CsTiSeS₂ (110) (P1̄, triclinic), 13.7 Å film / DFT-PBEsol / mean nearest-neighbour distance 2.513 angstrom / vertical distance between the film's topmost and bottommost nuclei 12.90 angstrom / minimum atomic pair distance r_min 2.131 angstrom